the dissociative attachment process e + GeH3(NiPr2) → H + GeH2(NiPr2)⁻ in the gas phase was studied in r²SCAN-D4//ωB97X-D3(BJ) (remark: not checked against measurements), where its thermochemical threshold energy at 0 K equals 1.75 eV.
Within PBE0-D3(BJ)//ωB97X-D3(BJ), the gas-phase dissociative ionization e⁻ + ClO2F → ClO2⁺ + F + 2 e⁻ (remark: not checked against measurements) is found to have a thermochemical threshold energy at 0 K of 12.74 eV.
the gas-phase EI fragmentation ZrH2Cl2 + e⁻ → [ZrH2Cl]⁺ + Cl + 2e⁻ was studied in B2GP-PLYP-D3(BJ)//ωB97X-D3(BJ) (remark: not checked against measurements), where its thermochemical threshold energy at 0 K equals 12.73 eV.
Within PBE0-D3(BJ)//ωB97X-D3(BJ), the gas-phase dissociative ionization e⁻ + SiI(OMe)3 → Si(OMe)3⁺ + I + 2 e⁻ (remark: not checked against measurements) is found to have a thermochemical threshold energy at 0 K of 9.74 eV.